HSE06 hybrid DFT gives interstitial H in amorphous In-Ga-Zn-O with an In:Ga:Zn atomic ratio of 1:3:6 (mean of 3 sites, hydroxyl O bonded to 1 Ga + 2 Zn, EF = E_CBM, relative to ½H₂) (remark: a learned potential made the glass; not checked against measurements) an energy required to form the defect in charge state +1 of -0.27 eV. r2SCAN meta-GGA gives vacancy-mediated Cu diffusion in titanium silicon carbide (space group #194) (substitutional on the Si site, paired with V_Si) (remark: this method missed its lab check) an activation energy for diffusion with a frozen-in vacancy concentration of 0.76 eV. r2SCAN meta-GGA gives sigma-5 (310)[001] symmetric tilt grain boundary in fcc Ir with S impurity (interstitial site of lowest energy, 1 impurity atom per 0.94 nm²) (remark: this method missed its lab check) an impurity segregation energy with respect to the substitutional position in bulk Ir (negative = attractive) of -2.06 eV. r2SCAN meta-GGA gives an O atom (bonded to 2 In and 2 Ga; 3.37 Å from the defect) at an O vacancy holding one H (charge -1; as H on metal; the missing O was bonded to 2 In and 2 Ga; nearest metals In at 1.5 Å, Zn at 1.7 Å, In at 2.3 Å, Ga at 2.8 Å and Ga at 3.7 Å) in amorphous indium gallium zinc oxide with an atomic ratio of In:Ga:Zn = 4:2:3 (remark: such values missed their lab check; a learned potential made the glass; metals trap two of the electrons, and in HSE06 such forms are almost never as stable as charge +1) a ¹⁷O quadrupolar coupling constant C_Q of 2.67 MHz and an electric field gradient asymmetry parameter of 0.61.